Calculations on a neutral vacant lanthanum site (next to 1 S, 2 Se and 3 Te) in monoclinic La4Te2SeS (P2/m) (calculated in a cell of 32 atoms) with DFT-PBEsol yield an electronic DOS in a window of about ±0.4 eV centered on the Fermi energy of 0.499 states/eV per atom.

Calculations on a tin-on-nickel substitution in hexagonal InNi3 (P6_3/mmc) (on 1 of 18 sublattice sites) with DFT-PBEsol yield an electronic DOS in a window of about ±0.4 eV centered on the Fermi energy of 0.971 states/eV per atom and a maximum site-projected spin moment of 0.000 Bohr magnetons.

Calculations on a neutral Se vacancy (site 2 of 5) in Pt4S2Se5Te (P3m1) (36-atom cell) with GFN1-xTB (tight binding) yield an electronic DOS in a window of about ±0.4 eV centered on the Fermi energy of 0.354 states/eV per atom.

With DFT-PBEsol, we obtain for orthorhombic Ni4Pd5CuLa2 (Cmmm) an electronic DOS in a window of about ±0.4 eV centered on the Fermi energy of 0.985 states/eV per atom.

Calculations on trigonal Pb2ScBa3O9 (P-3m1) with MS0 yield an electronic DOS in a window of about ±0.4 eV centered on the Fermi energy of 0.657 states/eV per atom.

With HSE12s, we obtain for MgIn2Ga9 (P4/mmm) an electronic DOS in a window of about ±0.4 eV centered on the Fermi energy of 0.366 states/eV per atom.

With DFT-PBEsol, we obtain for an aluminum-on-manganese substitution in cubic Ga4Mn (Im-3m) (on 1 of 8 sublattice sites) an electronic DOS in a window of about ±0.4 eV centered on the Fermi energy of 0.404 states/eV per atom, an electron spin polarization in an energy window around E_F of 5.58 % and a maximum site-projected spin moment of 0.693 Bohr magnetons.

With DFT-HSE06, we obtain for trigonal Y2CaTe3 (P-3m1) an electronic DOS in a window of about ±0.4 eV centered on the Fermi energy of 0.318 states/eV per atom.